{"compound": "boron impurity at the CSL Σ3 (111)[1-10] symmetric tilt boundary in face-centred cubic iridium", "system": "substituting for Ir 3.0 Å from the boundary plane, one solute atom per 0.77 nm²", "method": "r2SCAN meta-GGA", "remark": "this method missed its lab check; the solute relaxes over 1 Å off that site", "solute binding energy relative to an interstitial site in bulk Ir, negative if bound [eV]": 0.49}